DFT results

formula	symmetry	system	theory	remark	result
OH-terminated α-cristobalite SiO$_{2}$(101) with 4.9 single Si-OH groups per nm²	-	band of the antisymmetric C-H stretch of CH3 bonded to O (4 modes per cell) at the reacting site after the step O-H* + SiPh(OMe)3 → O-SiPh(OMe)2* + MeOH, simulation cell of 1.6 nm²	r2SCAN+rVV10	such values missed their lab check in r2SCAN+rVV10; the product may have lower forms	intensity-weighted average harmonic wavenumber 3108 cm⁻¹; anharmonic wavenumber ν̃_anh (Morse approximation) 2978 cm⁻¹; harmonic wavenumber after deuteration (H → D) 2306 cm⁻¹
HfZrO4	Pc	Y on Zr's site next to interstitial H, polar orthorhombic phase, Hf and Zr in alternate (001) planes, charge -2, C1 symmetry, local vibrational mode: the 2nd highest of 3	RPBE at r2SCAN's lattice	-	harmonic vibrational frequency (96-site supercell, single k-point) 1238 cm⁻¹
hydroxylated α-Al$_{2}$O$_{3}$(0001) surface with 15.3 bridging OH groups per nm²	-	gain peak (mostly the O-C stretch of CH3 bonded to O; the lower in wavenumber of 2 such) in the infrared difference spectrum (after less before, reacting groups only, field normal to the surface, 20 cm-1 line width) of the step O-H* + Hf(OMe)4 → O-Hf(OMe)3* + MeOH, simulation cell of 1.4 nm²	r2SCAN+rVV10	such values missed their lab check in r2SCAN+rVV10; the product may have lower forms	ω$_{harm}$ 1122 cm⁻¹
H-terminated Si(110) (apart from the reaction site)	-	band of the symmetric Si-Cl stretch of Cl bonded to Si (one mode per cell) at the reacting site after the step SiH2Cl2(g) → SiHCl2* + H* (at two bonded surface atoms (bare Ge and bare Ge)), simulation cell of 1.3 nm²	r2SCAN+rVV10	the product may have lower forms	ω$_{harm}$ 517 cm⁻¹; harmonic wavenumber after deuteration (H → D) 508 cm⁻¹
gaseous InFI⁺	-	singlet, cation of: fluoroiodoindium	ωB97X-D3(BJ)	-	harmonic wavenumber of normal mode 1 of 4 in order of increasing frequency 104 cm⁻¹; harmonic wavenumber of normal mode 2 of 4 in order of increasing frequency 106 cm⁻¹; harmonic wavenumber of normal mode 3 of 4 in order of increasing frequency 257 cm⁻¹; harmonic wavenumber of normal mode 4 of 4 in order of increasing frequency 712 cm⁻¹
gaseous IrF2⁺	-	quintet, cation of: iridium difluoride	ωB97X-D3(BJ)	-	harmonic wavenumber of normal mode 1 of 4 in order of increasing frequency 131 cm⁻¹; harmonic wavenumber of normal mode 2 of 4 in order of increasing frequency 134 cm⁻¹; harmonic wavenumber of normal mode 3 of 4 in order of increasing frequency 764 cm⁻¹; harmonic wavenumber of normal mode 4 of 4 in order of increasing frequency 794 cm⁻¹
AlN(0001) with NH$_{3}$ on one quarter of the topmost Al atoms and NH$_{2}$ on all the others	-	band of the N-H stretch of hydrogen-bonded NH2 bonded to Al (3 modes per cell), simulation cell of 1.0 nm²	r2SCAN+rVV10	the slab has an unscreened polarization field	intensity-weighted average harmonic wavenumber 3390 cm⁻¹; harmonic wavenumber after deuteration (H → D) 2462 cm⁻¹
4H-SiC(0001) slab with one H adsorbed on every first-layer Si atom	-	band of the Si-H stretch of SiH bonded to three C (the higher in wavenumber of 2 such; 2 modes per cell) at the reacting site after the step Si-H* + HfCl4 → Si-HfCl3* + HCl, simulation cell of 1.0 nm²	GGA-PBEsol	the product may have lower forms	intensity-weighted average harmonic wavenumber 2155 cm⁻¹
β-Si$_{3}$N$_{4}$(0001) (NH$_{2}$: 6.0 nm⁻², NH: 6.0 nm⁻²)	-	band of the rock of CH3 bonded to Si (mixed with the antisymmetric Si-C stretch of CH3 bonded to Si; the 4th highest in wavenumber of 4 such; one mode per cell) at the reacting site after the step N-H* + SiMe3(NMe2) → N-SiMe2(NMe2)* + CH4, simulation cell of 1.5 nm²	rev-vdW-DF2	such values missed their lab check in r2SCAN+rVV10; the product may have lower forms	ω$_{harm}$ 660 cm⁻¹
gaseous RuHCl⁺	-	quartet, cation of: chlorohydridoruthenium	ωB97X-D3(BJ)	-	harmonic wavenumber of normal mode 1 of 3 in order of increasing frequency 494 cm⁻¹; harmonic wavenumber of normal mode 2 of 3 in order of increasing frequency 596 cm⁻¹; harmonic wavenumber of normal mode 3 of 3 in order of increasing frequency 2210 cm⁻¹
2H-MoS2	P63/mmc	Cl on S's site next to interstitial H, 2H polytype, at the measured lattice, charge 0, Cs symmetry, local vibrational mode: the highest of 5, mainly a stretch of Mo-H	HSE	-	harmonic vibrational wavenumber 2182 cm⁻¹
gaseous FeOCl2⁻	-	sextet, anion of: dichlorooxoiron	ωB97X-D3(BJ)	-	harmonic wavenumber of normal mode 1 of 6 in order of increasing frequency 104 cm⁻¹; harmonic wavenumber of normal mode 2 of 6 in order of increasing frequency 138 cm⁻¹; harmonic wavenumber of normal mode 3 of 6 in order of increasing frequency 159 cm⁻¹; harmonic wavenumber of normal mode 4 of 6 in order of increasing frequency 317 cm⁻¹; harmonic wavenumber of normal mode 5 of 6 in order of increasing frequency 350 cm⁻¹; harmonic wavenumber of normal mode 6 of 6 in order of increasing frequency 867 cm⁻¹
Ge(100)-(2×1), with one OH and one H on each dimer, and every OH on the same side of the row	-	band of the bend of OH bonded to Ge (mixed with the rock of CH3 bonded to C; the higher in wavenumber of 2 such; one mode per cell) at the reacting site after the step O-H* + Hf(NEtMe)4 → O-Hf(NEtMe)3* + HNEtMe, 1.3 nm² cell	rev-vdW-DF2	the product may have lower forms	ω$_{harm}$ 1060 cm⁻¹
gaseous MoO2Br⁺	-	singlet, cation of: bromodioxomolybdenum	ωB97X-D3(BJ)	-	harmonic wavenumber of normal mode 1 of 6 in order of increasing frequency 191 cm⁻¹; harmonic wavenumber of normal mode 2 of 6 in order of increasing frequency 198 cm⁻¹; harmonic wavenumber of normal mode 3 of 6 in order of increasing frequency 343 cm⁻¹; harmonic wavenumber of normal mode 4 of 6 in order of increasing frequency 428 cm⁻¹; harmonic wavenumber of normal mode 5 of 6 in order of increasing frequency 1097 cm⁻¹; harmonic wavenumber of normal mode 6 of 6 in order of increasing frequency 1147 cm⁻¹
hydroxylated (-111)-oriented monoclinic HfO$_{2}$ surface with 2.3 × 10¹⁴ terminal and 2.3 × 10¹⁴ bridging OH per cm²	-	band of the rock of CH3 bonded to Si (the higher in wavenumber of 2 such; 3 modes per cell) at the reacting site after the step O-H* + SiMe2(NMe2)2 → O-SiMe2(NMe2)* + HNMe2, simulation cell of 1.3 nm²	GGA-PBEsol	such values missed their lab check in r2SCAN+rVV10; the product may have lower forms	intensity-weighted average harmonic wavenumber 786 cm⁻¹
MgO	Fm-3m	B on Mg's site next to a vacancy of O, charge +3, Cs symmetry, local vibrational mode: the highest of 4, mainly a stretch of O-B	PBEsol at r2SCAN's lattice	its lab check passed, but had no case like this	harmonic vibrational wavenumber 1164 cm⁻¹
pristine Ru(0001)	-	band of the skeletal bend at Ru bonded to C and 9 Ru (mixed with the skeletal bend at CH2 bonded to C and three Ru; antisymmetric Ru-C stretch of CH2 bonded to C and three Ru; one mode per cell) at the reacting site before the step Et* + H* → C2H6 (earlier: C2H6 dissociates at a bond to H), simulation cell of 1.0 nm²	rev-vdW-DF2	such values missed their lab check in r2SCAN+rVV10	ω$_{harm}$ 319 cm⁻¹
cubic indium oxide	-	molybdenum–carbon defect pair ($\mathrm{Mo_{In}}$–$\mathrm{C_{O}}$), charge +3, C1 symmetry, local vibrational mode: the highest of 2, an asymmetric O-C-Mo stretch	r²SCAN	its lab check passed, but had no case like this	harmonic vibrational wavenumber 1280 cm⁻¹; harmonic vibrational wavenumber after ¹²C → ¹³C isotopic substitution of the defect's C 1244 cm⁻¹; harmonic vibrational frequency with ¹⁸O substituted for ¹⁶O at an O site 1.33 Å from the defect C atom 1263 cm⁻¹
IGZO (InGaZnO$_{4}$)	P2/m, no. 10	oxygen–hydrogen defect pair ($\mathrm{O_{i}}$–$\mathrm{H_{i}}$), Ga and Zn ordered in rows, charge -1, C1 but nearly Cs symmetry, local vibrational mode: the 2nd highest of 4 found about its light atoms, a bend or wag of H across its bond to O	RPBE at r2SCAN's lattice	the defect has a further local mode, which wasn't calculated	harmonic vibrational wavenumber 811 cm⁻¹
gaseous SnH2	-	name: tin dihydride	ωB97X-D3(BJ)	-	harmonic wavenumber of normal mode 1 of 3 in order of increasing frequency 817 cm⁻¹; harmonic wavenumber of normal mode 2 of 3 in order of increasing frequency 1778 cm⁻¹; harmonic wavenumber of normal mode 3 of 3 in order of increasing frequency 1781 cm⁻¹